Computed values

DFT-PBEsol gives ordered Sn0.5Ge0.25Si0.25 [P3m1, no. 156] an elastic stiffness constant C33 of 119.0 GPa, an elastic stiffness constant C44 of 25.54 GPa, a polycrystalline Poisson's ratio ν (Hill average) of 0.291, a calculated Vickers hardness (empirical relation) of 4.014 GPa, a polycrystalline P-wave velocity of 4.215 km/s and a polycrystalline transverse sound velocity of 2.289 km/s.